DFT-PBEsol run on Ti3Al (space group P63/mmc), -0.75% biaxial strain in the (0001) plane (remark: without LO-TO splitting) finished: highest optical phonon frequency at Γ = 331 cm-1
DFT (LDA) run on IrPtS2Te2 (space group Cm), +1.5% biaxial strain in the (001) plane, other dimensions held finished: density of states within about 0.2 eV of the Fermi energy = 0.288 states/eV per atom, strain energy = 5.401 meV atom⁻¹, average in-plane stress (σ_xx + σ_yy)/2 (tensile > 0) = 2.757 GPa
DFT-PBE run on SnSi4Ge5 (space group I-4m2) finished: theoretical band gap = 0.28 eV
DFT-PBE run on GaB2N2P (space group P3m1) finished: theoretical band gap = 0.73 eV
DFT-PBE run on ordered Sn₀.₂₅Si₀.₇₅ (space group #160), -1.5% uniaxial deformation along [0001] finished: theoretical band gap = 0.24 eV
DFT-PBE run on ordered Zr₀.₂₅Ti₀.₇₅Si (space group #6), shear strain of +5.4% between the [100] and [010] directions finished: ⟨d_NN⟩ = 2.482 angstrom, shortest Zr–neighbor distance in the first coordination shell = 2.640 angstrom, first-shell Zr bond distance (max.) = 2.874 angstrom
PBE+D3(BJ) run on AsSb₃Se₃Te₃ (space group #8), under an applied pressure of 2 GPa finished: atomic volume = 26.7 Å³/atom
DFT-PBEsol run on Hf₂SrPbO₆ (space group #187) finished: average electron effective mass = 0.49 m₀